First-principles data

vdW-DF2 run on HNMe2 adsorbed on bare Ir(111), coverage 0.98 per nm², intact finished: shortest N_ads–Ir_surf bond distance = 2.30 Å
HSE06 on r²SCAN geometries run on low-density non-crystalline InGaZnO4 (mass density 5.53 g/cm³), Zn atom (bonded to 4 O at 1.95 to 2.01 Å), defect-free, melt-quenched sample 6 (remark: such values missed their lab check; a learned potential made the glass) finished: ⁶⁷Zn NQCC (C_Q) = 14.6 MHz
harmonic transition-state theory on optB88-vdW//rev-vdW-DF2 run on the reaction Ti(NH)Br4* → TiBr4* + NH* on N/Ti-terminated TiN(100) (remark: the same calculation in rev-vdW-DF2 missed its lab check on barriers) finished: log10 of the rate constant of the forward reaction in s⁻¹ at 200 °C = -9.8, log10 of the rate constant of the forward reaction in s⁻¹ at 300 °C = -5.8, log10 of the rate constant of the forward reaction in s⁻¹ at 400 °C = -3.1, log10(k_rev/s⁻¹) at 300 °C, per site at unit coverages = -3.3
HSE06+rVV10 on r²SCAN+rVV10 geometries run on one Sb atom on free-standing graphene with a 21.8° tilt boundary of pentagons and heptagons (remark: the same calculation in r2SCAN+rVV10 missed its lab check) finished: Eb at the lowest-energy site, relative to the free atom (positive = bound) = 0.20 eV, transition-state energy for penetration relative to the free atom = 8.16 eV, lowest-energy-site energy with respect to an adatom on the pristine monolayer = -0.01 eV, transition-state energy of through-layer migration, adatom on the pristine layer as reference = 8.35 eV
transition-state theory on rev-vdW-DF2//r²SCAN+rVV10 run on OH-terminated amorphous Al2O3 (7.2 OH nm⁻²), reaction O-[C3H9Si]* + MoF6 → O-MoF5* + [C3H9Si]F at a full inhibitor layer of (dimethylamino)trimethylsilane (bound by SiMe3(NMe2) + H* → SiC3H9* + C2H7N; 2.7 per nm²), 1.11 nm² slab cell, gas phase at 10 Pa (remark: not checked against measurements; one patch of a glass that a learned potential made; the slab has a lower form; with estimated vibrations) finished: log10(net TOF / s⁻¹) at 250 °C, without competing reactions = -9.2, log10(net TOF / s⁻¹) at 400 °C, without competing reactions = -7.5, log10(net TOF / s⁻¹) at 550 °C, without competing reactions = -6.3
B2GP-PLYP-D3(BJ)//ωB97X-D3(BJ) run on gaseous RuCl(OH)⁺, quartet, cation of: chloro(hydroxo)ruthenium (remark: the doublet is spin-contaminated, so the true gap may differ much) finished: E_elec(S = 1/2) − E_elec(S = 3/2) = 0.51 eV
r²SCAN+rVV10 run on orthorhombic antipolar ZrO2 (space group No. 61, Pbca) containing titanium on 6.25% of its cation sites, epitaxial constraint: polar phase (111), biaxial strain +3%, orientation of lowest energy for this phase, 1 SQS, Zr30Ti2O64 finished: cell volume per cation = 34.57 Å^3, σ∥ (mean in-plane stress, tensile positive) = 10.9 GPa
r²SCAN run on C at the coincidence-site interface joining Mo(110) to TiN(001), 0.84 nm² of interface per solute atom, surface cell ratio 12:10, relative rotation 26.2°, residual TiN strain -1.9% / -4.1% (remark: this method missed its lab check; an idealized interface, with no sites tried inside the TiN; the fracture surfaces are metastable) finished: ΔW_sep per solute atom (Rice-Wang), solute on the Mo fracture surface, negative for embrittlement = 0.37 eV, change in work of separation per unit area (solute on the Mo fracture surface) = 0.07 J/m²
r²SCAN run on Ti2AlC in P63/mmc, no. 194, point defect Ru_C finished: Bader charge on Ru = -1.33 e, local magnetic moment on Ru = 0.0 μB, trace of the relaxation volume tensor = 12.6 Å^3, shortest Ru-Ti interatomic distance = 2.22 Å, shortest Ru-C interatomic distance = 2.30 Å
transition-state theory with Eckart tunneling on r²SCAN-D4//ωB97X-D3(BJ) run on gas-phase reaction HfI4 + Si(NH2)(OSiH3)3 → Hf(NH2)I3 + SiI(OSiH3)3, second reactant: a molecular model of an amino group on oxide; surface modeled: silicon oxynitride (remark: not checked against measurements; the pair has a much lower bound form, so the molecule may stay on the site instead; another of the model's groups binds in the highest saddle, which may lie too low) finished: log10 of the bimolecular rate constant in cm³/(molecule·s) at 100 °C (high-pressure limit) = -23.7, log10 of the bimolecular rate constant in cm³/(molecule·s) at 200 °C (high-pressure limit) = -22.5, log10 of the bimolecular rate constant in cm³/(molecule·s) at 300 °C (high-pressure limit) = -21.6, log10 of the bimolecular rate constant in cm³/(molecule·s) at 400 °C (high-pressure limit) = -21.0
r²SCAN+rVV10//rev-vdW-DF2 run on BH3* → BH2* + H* on Mo(110) already carrying 5.3 × 10¹⁴ Cl adatoms/cm², lateral cell area: 1.12 nm² (remark: the same calculation in rev-vdW-DF2 missed its lab check on clean surfaces' barriers; the layer rearranges into a higher form than its reference, and a lower one may exist) finished: reverse activation energy relative to the separately adsorbed products = 0.63 eV
GGA-PBEsol run on Rh5 cluster adsorbed on clean RuO2(110), lowest-energy flat-lying configuration (remark: the slab's magnetism may be an artefact) finished: shortest Rh-Rh internuclear distance in the cluster = 2.43 Å, shortest distance to a surface O atom = 1.93 Å, Q_Bader of the cluster = 1.67 e, cluster net spin magnetic moment from Hirshfeld analysis = 0.0 μB, E_adh, frozen free-cluster reference (positive = bound) = 10.82 eV